DFT results

| Compound | Case | Functional | Remark | Result |
|---|---|---|---|---|
| RuO4 on Si(100)-(2×1) where every dimer carries one NH2 on one atom and one H on the other, the NH2 always on the same side of the row | molecular adsorbate, areal density 0.85 nm⁻² | r2SCAN+rVV10 | the gap nearly closes, so it's sensitive to the cell and method; at best metastable, as a reacted form is lower in r2SCAN+rVV10; a bond of the surface opens | deformation energy of the substrate 2.18 eV; energy cost of distorting the adsorbate from its free geometry to its adsorbed geometry 3.11 eV; interaction energy of the deformed adsorbate and surface -8.21 eV; Ec^nl contribution to E_ads -0.27 eV; change in zero-point energy upon adsorption 0.02 eV; highest harmonic ν̃ of the adsorbate 969 1/cm |
| Zr(NMe2)4 adsorbed on bare GaN(10-10) | molecular adsorbate, areal density 0.55 nm⁻² | r2SCAN+rVV10 | partly dissociated, with a bond stretched by over 18% | deformation energy of the substrate 1.77 eV; energy cost of distorting the adsorbate from its free geometry to its adsorbed geometry 4.75 eV; interaction energy of the deformed adsorbate and surface -11.46 eV; Ec^nl contribution to E_ads -1.18 eV |
| PH3 on Ge(110) whose top Ge atoms each carry one H | molecular adsorbate, areal density 0.74 nm⁻² | r2SCAN+rVV10 | - | deformation energy of the substrate 0.00 eV; energy cost of distorting the adsorbate from its free geometry to its adsorbed geometry 0.00 eV; interaction energy of the deformed adsorbate and surface -0.15 eV; Ec^nl contribution to E_ads -0.10 eV; change in zero-point energy upon adsorption 0.02 eV; highest harmonic ν̃ of the adsorbate 2401 1/cm |
| iPrOH adsorbed on fluorinated wurtzite ZnO(10-10), with 11.9 F per nm² | coverage 0.75 per nm², intact | r2SCAN+rVV10 | the surface is metastable, as it has a lower form; a bond of the surface opens | deformation energy of the substrate 0.87 eV; energy cost of distorting the adsorbate from its free geometry to its adsorbed geometry 0.05 eV; interaction energy of the deformed adsorbate and surface -2.15 eV; Ec^nl contribution to E_ads -0.22 eV |
| SF6 adsorbed on bare Cu2O(111) | coverage 0.81 per nm², intact | r2SCAN+rVV10 | at best metastable, as a reacted form is lower in r2SCAN+rVV10 | deformation energy of the substrate 0.00 eV; energy cost of distorting the adsorbate from its free geometry to its adsorbed geometry 0.01 eV; interaction energy of the deformed adsorbate and surface -0.37 eV; Ec^nl contribution to E_ads -0.26 eV |